PET-OMat-S (machine-learned potential) gives Ge3Si3N8 (P-6) (+0.8% biaxial strain in the (11-20) plane) an E_strain of 1.825 meV per atom and a direction-averaged in-plane stress σ_ip (positive for tension) of 3.094 GPa.

SevenNet-l3i5 (machine-learned potential) gives ScTaO4 (Cmc21, #36) ((001) plane strained biaxially by +3%) an E_strain of 21.56 meV per atom and a direction-averaged in-plane stress σ_ip (positive for tension) of 8.536 GPa.

DFT-PBEsol gives In2Ga2PAs2Sb (Pmm2) (-0.8% uniaxial strain along [001]) an E_strain of 0.301 meV per atom and a σ (uniaxial, tension positive) of -0.444 GPa.

DFT-PBE gives TaSbO5 (P2/m) (+2.4% biaxial strain in the (001) plane) an E_strain of 17.90 meV per atom and a direction-averaged in-plane stress σ_ip (positive for tension) of 8.476 GPa.

DFT-r2SCAN predicts that hcp Cu ((0001) plane strained biaxially by +2%) (remark: doubtful) has an E_strain of 8.359 meV per atom.

SevenNet-l3i5 (machine-learned potential) predicts that CaTaO3 (Pm-3m) (+1.5% uniaxial strain along [110], other dimensions held) has an E_strain of 2.388 meV per atom and a σ (uniaxial, tension positive) of 3.876 GPa.

DFT-PBE predicts that ScSr2TaO6 (Pmm2, #25) (uniaxial [100] strain of +1.5%, laterally clamped) has an E_strain of 2.810 meV per atom and a σ (uniaxial, tension positive) of 4.526 GPa.

PET-OMat-S+D3(BJ) (machine-learned potential) predicts that a sheet of BN (+1.6% biaxial strain in its plane) has an E_strain of 14.65 meV per atom and an avg. in-plane σ_2D (tension > 0) of 5.183 N/m.

MACE-MPA-0+D3(BJ) (machine-learned potential) gives MgSiO3 (R32, #155) ([1-100] axis strained uniaxially by +2.4%) an E_strain of 4.349 meV per atom and a σ (uniaxial, tension positive) of 6.525 GPa.

DFT-PBE predicts that AuInO3 (C2/c, #15) ((010) plane strained biaxially by -1%) has an E_strain of 1.968 meV per atom and a direction-averaged in-plane stress σ_ip (positive for tension) of -1.910 GPa.

DFT-PBEsol predicts that AlCu (P4/mmm) (+2.25% biaxial strain in the (001) plane, other dimensions held) (remark: doubtful) has an E_strain of 10.35 meV per atom.

DFT-PBEsol predicts that Ge3SiO8 (R-3) (-3% biaxial strain in the (10-10) plane, other dimensions held) has an E_strain of 34.92 meV per atom and a direction-averaged in-plane stress σ_ip (positive for tension) of -23.71 GPa.

AM05 gives Sr2HfSnO6 (C2/m) (-1% biaxial strain in the (001) plane) an E_strain of 2.598 meV per atom and a direction-averaged in-plane stress σ_ip (positive for tension) of -2.906 GPa.

PET-OMat-S (machine-learned potential) predicts that Pb4GeSn3 (P2, #3) ([001] axis strained uniaxially by +2%) has an E_strain of 0.958 meV per atom and a σ (uniaxial, tension positive) of 0.427 GPa.

PET-OMat-S (machine-learned potential) predicts that Co2Ni2GeSi3 (Pm, #6) (-1.5% biaxial (001) strain at constant perpendicular cell length) has an E_strain of 7.218 meV per atom and a direction-averaged in-plane stress σ_ip (positive for tension) of -6.407 GPa.

DFT-PBEsol gives GaAlAs2 (Cm, #8) (uniaxial [100] strain of +1.5%, laterally clamped) an E_strain of 2.171 meV per atom and a σ (uniaxial, tension positive) of 2.045 GPa.